Calculations on Ge2P2S6 (space group #148) with r2SCAN+rVV10 yield a volume of 22.1 Å³/atom. Calculations on the (010) surface of YPbSnGe (space group Cmcm) with LDA yield a work function of 4.23 eV. With HSE, we obtain for Tl2GeO3 (space group #36) a calculated band gap of 3.33 eV. Calculations on Na3GeTe3 (space group #14) with r2SCAN+rVV10 yield a volume of 31.1 Å³/atom.